Simulation summary

- cubic zinc-blende AlN with 8.33% of the cations substituted by Zn and 8.33% by Zr, σ = 0, single SQS configuration, Al$_{40}$Zn$_{4}$Zr$_{4}$N$_{48}$: r2SCAN+rVV10 effective coordination number of Al 4.0, mean bond length of Al 1.896 Å, effective coordination number of Zr 4.0, mean bond length of Zr 2.049 Å, effective coordination number of Zn 4.0, mean bond length of Zn 2.034 Å
- wurtzite beryllia, substitutional F impurity at the O site (FO): r2SCAN with HSE06 band edges (remark: the carriers may be the host's own; a further charge may be stable; this method missed its lab check) highest stable charge 1 e, lowest stable charge -1 e
- gas-phase DI channel e⁻ + AsO$_{2}$F → 2e⁻ + AsO$_{2}$⁺ + F: PBE0-D3(BJ)//ωB97X-D3(BJ) (remark: not checked against measurements) thermochemical threshold energy at 0 K 14.42 eV
- slab model of the monoclinic ZrO$_{2}$ ($\bar{1}$11) surface (P21/c, free-standing, 2 cation layers), pristine surface: one-shot HSE06 on r2SCAN+rVV10 orbitals and geometries (remark: this method missed its lab check; the k-mesh can miss a band edge) ionisation energy (from the bulk band edge, mean of both faces) 7.71 eV
- interstitially incorporated H close to where the HfO$_{2}$/SiO$_{2}$ stack meets a strained Si$_{0.5}$Ge$_{0.5}$(001) layer pseudomorphic to Si, 0.3 Å into the Si0.5Ge0.5 from interface 1, the upper (001) face of Si0.5Ge0.5 against SiO2, bonded to 1 Ge + 1 Si at charge +1, bonded to 1 Si at charge -1: r²SCAN (remark: one site in one model; shallow levels aren't counted) stable charge with the Fermi level at the VBM of Si0.5Ge0.5 1 e, stable charge with the Fermi level at the CBM of Si0.5Ge0.5 -1 e
- alpha-quartz silicon dioxide, substitutional Ir impurity at the Si site (IrSi), charge 0, spin 3/2, about C1 symmetry, nucleus: O with 1 Si at 1.61 Å and 1 Ir at 1.84 Å, 1.84 Å from the atom with the most spin: HSE06 net p spin on the atom (in its PAW sphere) 0.201 electrons
- initially bare Cu(110), after adsorbing 5.6 Cl per nm², removal of one surface atom as Cu(g), 0.72 nm² cell: r2SCAN+rVV10 (remark: not checked against measurements; an upper bound) removal energy (at the easiest site found, with any ligands taken from the surface) 4.65 eV
- diamond cubic silicon, substitutional Sn atom next to a substitutional N atom (SnSi–NSi), charge +1, atom: Sn with 1 N at 2.41 Å and 3 Si at 2.57 Å, part of the defect: r2SCAN ΔSCF (remark: such values missed their lab check, which had only other elements; one k-point can split like atoms by about 0.3 eV) initial-state part of the Sn 3d shift (relative to Sn on Si's site at charge 0) 1.07 eV
- otherwise H-covered GaN(0001), reaction OH* + H* → H2O(g) (recombinative desorption) at two neighbouring top atoms (Ga-OH and Ga-H), H on three top atoms in four, 1.05 nm² cell: transition-state theory on ωB97M-V//r2SCAN+rVV10 (remark: r2SCAN+rVV10 missed its lab check on barriers; the products lie above the transition state) log10 of the rate constant of crossing the barrier in s⁻¹ (700 °C) 3.3, log10 of the rate constant of crossing the barrier in s⁻¹ (900 °C) 4.9, log10 of the rate constant of crossing the barrier in s⁻¹ (1100 °C) 6.1
- alpha-aluminium oxide (R$\bar{3}$c, No. 167), O vacancy next to a substitutional N impurity at the O site (VO–NO), charge +1, atom: N with 4 Al at 1.84 to 1.93 Å, part of the defect: PBEsol ΔSCF on r2SCAN geometries (remark: such values missed their lab check) core-level N 1s binding-energy shift (relative to N on O's site at charge -1) 1.48 eV
- amorphous InGaZnO$_{4}$ with a low mass density of 4.75 g cm⁻³, O atom (bonded to 1 In and 2 Ga at 1.87 to 2.29 Å), no defects, quench #7: r²SCAN (remark: such values missed their lab check; a learned potential made the glass) quadrupole coupling C_Q of ¹⁷O 5.33 MHz, field-gradient asymmetry η 0.55
- cyclo-CH$_{2}$CH$_{2}$CH$_{2}$CHCHCH adsorption structure on TiN(100) with N/Ti surface termination: r2SCAN+rVV10//rev-vdW-DF2 (remark: the same calculation in rev-vdW-DF2 missed its lab check) formation energy (against CH4(g) and H2(g)) 5.37 eV
- one Ta adatom on free-standing 1L 1H-MoS$_{2}$ with one substitutional Nb (Nb_Mo): RPBE on r2SCAN+rVV10 geometries (remark: the same calculation in r2SCAN+rVV10 missed its lab check) energy relative to the free atom (at the transition state for passing through) -1.62 eV, energy relative to an adatom on the pristine sheet (at the transition state for passing through) 0.69 eV
- bare Mo(110), tetrakis(dimethylamido)hafnium adsorbed on a full inhibitor layer of acetylacetone (enol) (bound by Hacac → C5H7O2* + ½ H2; 3.3 per nm²), 1.54 nm² cell: optB88-vdW//r2SCAN+rVV10 (remark: not checked against measurements) molecular adsorption energy (negative if bound) -0.93 eV
- t-phase (P42/nmc) ZrO$_{2}$ with La and Ce dopants on 6.25% and 3.12% of the cation sites and compensating vacancies on 1.56% of the O sublattice, σ = 0, single SQS configuration, Zr$_{29}$La$_{2}$CeO$_{63}$: r2SCAN+rVV10 volume per cation site 34.41 Å³
- reaction Ti(CH3)(Cp)* → Ti(CH3)* + (Cp)* on Si-terminated C54-TiSi2(111): harmonic transition-state theory on r2SCAN+rVV10//rev-vdW-DF2 (remark: the same calculation in rev-vdW-DF2 missed its lab check on barriers; the surface itself rearranges) log10 of the backward rate constant in s⁻¹ (300 °C, per site at unit coverages) 5.8
- the gas-phase dissociative ionization e⁻ + AuMe(N2) → Au(N2) + CH3⁺ + 2 e⁻: r2SCAN-D4//ωB97X-D3(BJ) (remark: not checked against measurements; a ligand is only loosely held, with no true bond) thermochemical threshold energy at 0 K 13.56 eV
- amorphous In-Ga oxide (In:Ga = 1:5), O atom (bonded to 1 In and 2 Ga; 3.66 Å from the defect) at interstitial H (charge +1; as a hydroxyl; nearest metals Ga at 2.3 Å, Ga at 2.6 Å, Ga at 2.6 Å, Ga at 2.7 Å and Ga at 2.9 Å): LAK on r2SCAN geometries (remark: such values missed their lab check; a learned potential made the glass) quadrupole coupling C_Q of ¹⁷O 6.16 MHz
- pristine NiSi(010) in the Pnma setting with b as the smallest lattice parameter, surface Ni atom (bonded to 4 Si, and to Cl and Ta of the adsorbate; 0.3 Å above the adsorbate-free surface's top heavy atom) beside intact adsorbed TaCl5, θ = 0.89 nm⁻²: r2SCAN ΔSCF on r2SCAN+rVV10 geometries (remark: its lab check passed, but had no case like this; the thin slab distorts; the surface is metastable, as it has a lower form; its calibration, in a metal, may not carry over; at best metastable, as a reacted form is lower) core-level Ni 2p3/2 binding energy (from the Fermi level, calibrated to one measured line) 853.17 eV
- freestanding (001)-oriented Hf$_{0.5}$Zr$_{0.5}$O$_{2}$ thin film 8 cation layers thick, cut from the ferroelectric orthorhombic Pca2_1 phase, alternating hafnium and zirconium planes, polar c axis, lattice relaxed in the film plane, areas taken as cut, both faces bare and named by the polarization as cut: r2SCAN on r2SCAN+rVV10 geometries (remark: not checked against measurements) energy of the crystal that it was cut from relative to the bulk monoclinic (P21/c) phase 55.3 meV per cation
- gaseous W(CF3)Cl5⁻, doublet, anion of: pentachloro(trifluoromethyl)tungsten: ωB97X-D3(BJ) Hirshfeld charge on the W atom 0.42 e, Hirshfeld charge on the trifluoromethyl ligand -0.38 e, least positive Hirshfeld charge on one Cl atom -0.28 e, most positive Hirshfeld charge on one Cl atom -0.15 e, Hirshfeld spin population on the W atom 0.78, Hirshfeld spin population on the trifluoromethyl ligand 0.02
- reaction of NH$_{3}$ with MoO$_{2}$(OH)–OMoO$_{2}$OH (model compound for MoO$_{3}$) that cleaves the Mo–O linkage in aqueous solution, 3 extra explicit H2O, [etchant] = 1 M, incoming ligand coordinates to the metal first: PBE0-D3(BJ)/SMD//B3LYP-D4 (remark: this method missed its lab check; the metal has fewer neighbors than in many solids, so may react far more easily than its film; the metal may hold too few waters; ωB97M-V's barriers on metals are below measured ones; forms with a further bridge, which can be much lower, were left out) Gibbs energy barrier at 25 °C (largest rise from the reactants or any minimum reached first) 76.0 kJ/mol, log10 of the Eyring rate per bond in s⁻¹ (25 °C, 1 mol/L of etchant) -0.5
- m-hafnium dioxide, B interstitial defect ($\mathrm{B_{i}}$), spin magnetic moments of 0 and 1 μB in charge states +3 and +2, respectively, metastable in charge state +3: r²SCAN (remark: one charge is never the lowest (negative U); the host also self-traps holes; such energies were too low in their lab check) vertical emission energy if radiative (hole capture at charge +2) 1.33 eV
- gas-phase dissociation CF3CF=CH2 → CF3 + CH2=CF, parent molecule: 2,3,3,3-tetrafluoropropene: ωB97M-V//ωB97X-D3(BJ) (remark: not checked against measurements) bond dissociation energy at 0 K 4.66 eV
- hydrogenated amorphous silicon carbonitride (a-SiCN:H, 39 at.% H, Si$_{36}$N$_{22}$C$_{28}$H$_{54}$ cell), reaction Si-CH3 + HCl → Si-Cl + CH4 of one molecule with one Si-CH3 bond, single typical site: bond length 1.86 Å, Si under attack with 2 N and 2 C neighbors, departing C with 3 H and 1 Si neighbors and angles to the bond of 110°, 110° and 113°: rev-vdW-DF2 on r2SCAN+rVV10 geometries (remark: barely checked against measurements; the glass is a bond-switching model; probably about 0.2 eV too low, to judge by coupled cluster on molecules; the highest of 2 saddles; a higher saddle may lie on the way) transition-state energy (relative to the free gas and the empty glass) 1.15 eV, activation barrier (from the molecule's lowest state beside the bond) 1.32 eV
- gas-phase dissociative ionization e⁻ + GaH3(SMe2) → GaH3⁺ (as loosely held pieces) + Me2S + 2 e⁻: CCSD(T)//ωB97X-D3(BJ) (remark: not checked against measurements) thermochemical threshold energy at 0 K 11.02 eV
- He + Cr system (two neutral atoms in free space), lowest electronic state found, unrestricted calculation: scalar-relativistic ωB97M-V (remark: unlike r2SCAN's) net number of unpaired spins (0.15 Å apart) 2, net number of unpaired spins (0.3 Å apart) 0.00, net number of unpaired spins (0.35 Å apart) 0.00, net number of unpaired spins (0.4 Å apart) 0.00, net number of unpaired spins (0.7 Å apart) 0.00, net number of unpaired spins (1.3 Å apart) 4
- third transition state in the aqueous cleavage of the Si-Si bond of SiH2-SiH2 in the ring SiH2(SiH2)5 (a cluster model of amorphous silicon) by water, 3 further explicit waters, in pure water, associative path; at this point: 2 H transfers: B3LYP-D4/C-PCM Si-Si distance (bond to the leaving group) 3.960 Å, magnitude of the imaginary frequency 952 cm-1
- C (Fd-3m), interstitial W, neutral: PBEsol (remark: from a small supercell, whose images affect the defect strongly) on-site force constant of W (softest direction) 63.3 eV/Å², on-site force constant of W (intermediate direction) 72.3 eV/Å², on-site force constant of W (stiffest direction) 82.2 eV/Å²
- aqueous cleavage of the Si-Si bond of SiH(OSiH3)2-SiH3 (a cluster model of silicon's native oxide) by water, +3 explicit H2O, pure H2O, associative: r2SCAN-D4/SMD//B3LYP-D4 (remark: this method missed its lab check; the change with temperature is unreliable) log10 of the Eyring rate per bond in s⁻¹ (80 °C, in pure water) -2.4, log10 of the Eyring rate per bond in s⁻¹ (160 °C, in pure water) -1.3
- post-reactive complex in the gas-phase abstraction reaction of H atoms with HfF$_{4}$ to give HfF$_{3}$ and HF, S = 1/2: ωB97M-V//ωB97X-D3(BJ) (remark: not checked against measurements; strong spin-orbit coupling is left out) enthalpy at 298 K relative to the separated reactants 64.7 kJ/mol
- bare monoclinic WO3(001), ordered monolayer of the phosphonic acid C8H19O3P (R-PO(OH)2 → RPO3H* + H*, R = octyl, H* on a surface anion), 1.84 molecules per nm², 1 per cell: r2SCAN+rVV10 on rev-vdW-DF2 geometries (remark: this kind of calculation missed its lab check; such changes were mostly too negative; protons moved, so the layer isn't quite the equation's product) change in work function on coating (the step in the vacuum level, with no band bending) -1.27 eV